formula, symmetry, case, theory, remark, result
orthorhombic Sc₂Ni₂Zn, "Immm, orthorhombic", "(010) facet, 7.7 Å thin film", DFT (PBEsol), -, D(E) averaged from about 0.2 eV below to about 0.2 eV above EF 0.957 states/eV per atom
tetragonal GdPtSi, "I4₁md, tetragonal", "(100) facet, 8.2 Å thin film", r2SCAN meta-GGA, -, D(E) averaged from about 0.2 eV below to about 0.2 eV above EF 0.636 states/eV per atom; spin polarization ratio near the Fermi energy 9.92 %; largest local spin magnetic moment μ_spin 6.871 μB
triclinic VOF₂ (vanadium oxydifluoride), "P1, triclinic", -, r2SCAN meta-GGA, -, length of lattice vector a 5.098 Å; cell length b 5.129 Å; unit-cell parameter c 9.128 Å
Li3YAs2, -, "(10-10) film, about 11 Å thick (on the ordered crystal's own axes), with Ag for the outermost Li", HLE16, -, ionization potential 5.39 eV
orthorhombic Ba₃Sr₄O₇, "Immm, orthorhombic", "selenium dopant on an oxygen site (site 4 of 4), 1/14 substitution", HSE06 hybrid DFT, -, length of lattice vector a 3.807 Å; cell length b 5.416 Å; unit-cell parameter c 27.15 Å; average of the 6 shortest interatomic distances from the doping site 2.987 Å; atomic volume change ΔΩ/Ω0 5.832 %
rhombohedral BaSrLa₂CoTe₂O₁₂, "R3, rhombohedral", -, MACE-MPA-0 (machine-learned potential), -, cell volume per atom 13.8 Å³/atom
rhombohedral Mn₂Cr₃AlS₈, "R3̄m, rhombohedral", "neutral native sulfur interstitial, 28-atom simulation cell", SOGGA11, -, total spin magnetic moment of the cell 2 μB; largest local spin magnetic moment μ_spin 4.171 μB
La2Pt4NiGa3, P-4m2, -, r2SCAN meta-GGA, -, length of lattice vector a 4.170 Å; unit-cell parameter c 10.88 Å
tetragonal ZrMo₄, "I4/m, tetragonal", "(100) facet, 3.6 Å thin film", r2SCAN meta-GGA, -, electron work function 4.25 eV
tetragonal Na₃CoO₂, "P4₂/mnm, tetragonal", "(100) facet, 13.9 Å thin film", HISS, doubtful: it includes the strain energy of another functional's geometry, E_surf 0.54 J m-2
orthorhombic WTiO₄, "P2₁2₁2, orthorhombic", "(010) facet, 9.9 Å thin film", HSEsol, -, ionization potential 5.69 eV
hexagonal Rh₂Sn₃, "P6₃/mmc, hexagonal", "(112̄0) facet, 4.2 Å thin film", DFT (PBEsol), -, D(E) averaged from about 0.2 eV below to about 0.2 eV above EF 0.848 states/eV per atom
rhombohedral Y₈Ge₃TeSe₄, "R3̄m, rhombohedral", "bromine dopant on a selenium site (site 1 of 2), 1/8 substitution", DFT (PBEsol), -, ΔE_sub 1.40 eV
trigonal Fe₆Co₅Ni, "P3̄m1, trigonal", "(101̄0) facet, 3.4 Å thin film", HSE06 hybrid DFT, doubtful: the result may have an error that comes from the set-up or the analysis, largest local spin magnetic moment μ_spin 3.364 μB
Ag3Cu, P4/mmm, "(110) surface, 8.0 Å film", r2SCAN meta-GGA, -, E_surf 1.10 J m-2
monoclinic MoRu₆, "C2/m, monoclinic", "(100) facet, 8.4 Å thin film", optB88-vdW, -, electron work function 4.71 eV